Simulation summary

Rb2AgPS4(100) in P-1, 11.5-Å-thick slab by mBEEF (remark: doubtful: it includes the strain energy of another functional's geometry) => surface energy 0.24 J/m2
delta-lithium metaaluminate(110), 6.9-Å-thick slab by HSE06 hybrid DFT => surface energy 2.13 J/m2
NaLiSeO4(100) in I-4, 7.9-Å-thick slab by r2SCAN meta-GGA => surface energy 0.37 J/m2
CdSnZn2Te4 in C2/m, (100) surface, 20.5 Å film by r2SCAN meta-GGA => surface energy 0.22 J/m2
KFeAgF6(100) in C2, 11.8-Å-thick slab by r2SCAN meta-GGA => surface energy 0.38 J/m2
TiMo(010) in Pmmn, 8.9-Å-thick slab by r2SCAN meta-GGA => surface energy 2.41 J/m2
Ca3Ir4Sn4(001) in I-43m, 8.0-Å-thick slab by r2SCAN meta-GGA => surface energy 1.39 J/m2
SrIr2As2(100) in I4/mmm, 8.1-Å-thick slab by PET-OMat-S (machine-learned potential) => surface energy 0.77 J/m2
Ti2V3Si4 in P21/c, (010) surface, 6.4 Å film by DFT (PBEsol) => surface energy 2.78 J/m2
MgAg2GeTe4(100) in I-42m, 9.5-Å-thick slab by DFT (PBEsol) => surface energy 0.55 J/m2
TlInF3 in I4/mmm, (100) surface, 4.3 Å film by vdW-DF2 (remark: doubtful: it includes the strain energy of another functional's geometry) => surface energy 0.38 J/m2
La5NiTe2(010) in Pbam, 6.3-Å-thick slab by HSE06 hybrid DFT (remark: doubtful: it includes the strain energy of another functional's geometry) => surface energy 0.71 J/m2
Mg2Cd2STe3(010) in Cm, 6.7-Å-thick slab by PET-OMAD-S+D3(BJ) (machine-learned potential) => surface energy 0.56 J/m2
ScIn3S6(010) in P2_1/m, 3.8-Å-thick slab by vdW-DF2 (remark: doubtful: it includes the strain energy of another functional's geometry) => surface energy 0.15 J/m2
Zr5In3(110) in Fmmm, 10.2-Å-thick slab by r2SCAN meta-GGA => surface energy 1.43 J/m2
Pd4Au7 in P-1, (100) surface, 9.6 Å film by r2SCAN meta-GGA => surface energy 1.45 J/m2